Computed values

Task: estimate the HSEsol result for RhTa8 (110) [I4/mmm] (13.6 Å thick film).
Answer: density of states within about 0.2 eV of the Fermi level 0.702 states/eV per atom

Q: What does OFR2 give for Pt4Sr2Si3 [I-4m2]?
A: The density of states within about 0.2 eV of the Fermi level is 0.598 states/eV per atom.

Task: estimate the r2SCAN+SOC result for SnIn6Ba2 (11-20) [P-3m1] (13.5 Å thick film).
Answer: density of states within about 0.2 eV of the Fermi level 0.404 states/eV per atom

Q: What does DFT (r2SCAN) give for NiCoFe2 [R3m]?
A: The density of states within about 0.2 eV of the Fermi level is 0.828 states/eV per atom, the mean Fermi velocity is 3.136 10⁵ m/s, the spin polarisation near the Fermi level is -68.14 % and the largest spin moment on one atom is 2.869 μB.

Task: estimate the hybrid DFT (HSE06) result for the (100) surface of Zr3SiN [Cmcm] (5.1 Å film).
Answer: density of states within about 0.2 eV of the Fermi level 0.522 states/eV per atom

Task: estimate the r2SCAN+SOC result for In2CuPd3 (101) [P4/mmm] (9.2 Å thick film).
Answer: density of states within about 0.2 eV of the Fermi level 0.411 states/eV per atom

Task: estimate the DFT (r2SCAN) result for a film with its surfaces parallel to the (10-11) planes of Ag2Pd7 (around 11 Å thick, {311} surface in the parent cubic setting, substitutional Cd on the outermost Ag sites).
Answer: density of states within about 0.2 eV of the Fermi level 1.234 states/eV per atom

Q: What does DFT (PBEsol) give for the (100) surface of Sc3Pd7 [C2/m] (7.0 Å film) (remark: doubtful)?
A: The density of states within about 0.2 eV of the Fermi level is 0.535 states/eV per atom.